Computed values

| Compound | Symmetry | Case | Theory | Remark | Result |
|---|---|---|---|---|---|
| VHfSe₃Te | P3m1, #156 | - | rVV10 | without LO-TO splitting | highest optical phonon frequency at Γ 251 cm^-1 |
| ZnHgPb₃S₅ | R3m, #160 | - | mBEEF | - | hole effective mass (harmonic mean over directions) 0.379 mₑ |
| AgRh₂Ge | P4/mmm, #123 | P4/mmm order with 33% unlike pairs | HSE06 | - | calculated band gap 0.00 eV |
| Li₃PO₄ | Pnma, #62 | +2% biaxial strain in the (010) plane | r2SCAN | - | lowest zone-center optical phonon frequency (negative if imaginary) 88.98 cm^-1 |